Calculated properties

- Ti3Zn2Ga in Cmmm, (100) surface, 7.9 Å film: GGA-PBEsol DOS within ~0.2 eV of EF 1.140 states/eV per atom
- TaTi₂SiC₄(112̄0) surface in #156, film thickness 4.9 Å: HSE06 DOS within ~0.2 eV of EF 0.106 states/eV per atom
- ScGe in Pnma, (001) surface, 5.4 Å film: r²SCAN DOS within ~0.2 eV of EF 0.875 states/eV per atom
- BaSr2Ca4 in P3m1, (11-20) surface, 8.0 Å film: r²SCAN (remark: doubtful) DOS within ~0.2 eV of EF 1.354 states/eV per atom
- WFeIr₂(100) surface in #139, film thickness 7.7 Å: mBEEF DOS within ~0.2 eV of EF 1.000 states/eV per atom, spin polarization P close to the Fermi level -10.75 %, maximum spin magnetic moment on a single atom 2.972 μ_B
- CoAgAl₂ in #225: r²SCAN DOS within ~0.2 eV of EF 0.564 states/eV per atom, mean magnitude of the group velocity on the Fermi surface 5.310 10⁵ m/s
- V₄SiSb₂(101) surface in #140, film thickness 10.5 Å: r²SCAN+D3(BJ) DOS within ~0.2 eV of EF 0.816 states/eV per atom
- LuZnSn₂, film with its surfaces parallel to the (100) planes, approximately 8 Å thick: HSE06 (remark: doubtful) DOS within ~0.2 eV of EF 0.458 states/eV per atom
- Ca₂Pd₂In₃(100) surface in #12, film thickness 9.5 Å: HSE06 DOS within ~0.2 eV of EF 0.434 states/eV per atom
- Co₂PdNi(112̄0) surface in #187, film thickness 3.8 Å: GGA-PBEsol DOS within ~0.2 eV of EF 1.585 states/eV per atom, spin polarization P close to the Fermi level -77.49 %, maximum spin magnetic moment on a single atom 2.005 μ_B
- TaPt5 in Cmmm: r²SCAN-L DOS within ~0.2 eV of EF 0.724 states/eV per atom
- YScIrZn in #216: GGA-PBEsol DOS within ~0.2 eV of EF 0.551 states/eV per atom, mean magnitude of the group velocity on the Fermi surface 5.388 10⁵ m/s, shear modulus (VRH average) 33.62 GPa, Hill-averaged Young's modulus 91.84 GPa, elastic stiffness coefficient c11 157.5 GPa, elastic stiffness coefficient c12 92.50 GPa